## Zn5HgS3Se3 in P3m1, #156
DFT-PBEsol results
formation enthalpy: -0.63 eV/atom

## NaLiS in F-43m
PBEsol+D3(BJ) results
formation enthalpy: -1.25 eV/atom

## Zr2TaSiC4 in P3m1
DFT-r2SCAN results
formation enthalpy: -0.19 eV/atom

## Al4CuCoIr2 in C222, #21
DFT-HSE06 results
formation enthalpy: -0.79 eV/atom

## BaAsO3 in Fm-3m, #225
MACE-MPA-0 (machine-learned potential) results
formation enthalpy: -1.98 eV/atom

## YCaSb in P4/nmm, #129
DFT-PBEsol results
formation enthalpy: -0.85 eV/atom

## TaGe in Cmcm, #63
r2SCAN+SOC results
remark: doubtful: it includes the strain energy of another functional's geometry
formation enthalpy: -0.04 eV/atom

## NiScMg in I4mm, #107
DFT-r2SCAN results
formation enthalpy: -0.24 eV/atom